Simulation summary

| Formula | Symmetry | Case | Method | Result | observed |
|---|---|---|---|---|---|
| CdTe | P42/mnm | (001) surface, 11.5 Å film | hybrid DFT (HSE06) | E_vac − E_VBM 5.72 eV | CdTe (F-43m): ionisation energy = 5.72 eV |
| Ta4Nb2C3 | P3m1 | neutral B interstitial, 36-atom cell | hybrid DFT (HSE06) | DOS within ~0.4 eV of EF 0.225 states/eV per atom | - |